Simulation summary

Al2GeS in I-42d, gap: HSE06, wavelength: 589, thickness: 500
functional: r2SCAN with independent particles and HSE06's gap, where absorption reaches 1 per μm
remark: by direct transitions alone, 0.57 eV above the indirect gap
E(α = 1 μm⁻¹): 2.34 eV

SrZnPF in P4/nmm, (114) surface
functional: DFT-r2SCAN
surface energy γ: 0.79 J/m2

GeMgNa2Te4 in No. 121
functional: r2SCAN's bands fitted to HSE06's (with spin-orbit coupling)
Eg used (HSE06+SOC): 0.83 eV

La4SrZn5 in No. 123
functional: r2SCAN+rVV10
compression modulus: 46 GPa

RbSn2Tl2 in No. 139
functional: r2SCAN+rVV10
volume: 33.2 Å³/atom

Ni2Sc3Si3 in No. 63, (010) face, nonmagnetic calculation
functional: DFT-r2SCAN
surface energy γ: 1.31 J/m2

Ca2ScRuO6 in P21/c, (10-1) surface
functional: DFT-r2SCAN
surface energy γ: 1.46 J/m2

AgGaSeTe in No. 9, (110) face
functional: r2SCAN+rVV10
surface energy γ: 0.44 J/m2

Mn3Pd7 in No. 65
functional: r2SCAN+rVV10
energy width of the hyperbolic regime: 0.00 eV
chroma in the L*a*b* color space: 1
color coordinate L*: 81
color coordinate a*: -1
yellowness (b*): 0.0
lowest principal plasma energy: 3.58 eV

Ga3Pd2Pr in No. 191
functional: linear response in r2SCAN
λep: 0.54

MoO6Y3 in No. 148, (21-31) face
functional: r2SCAN+U
surface energy γ: 1.43 J/m2

FeRh5Ga4 in R-3m, gap: HSE06, wavelength: 365, period: 100, width: 30, height: 150
functional: r2SCAN, with independent particles
365 nm refractive index (RI) of the film: 2.57
film extinction coefficient at 365 nm: 2.77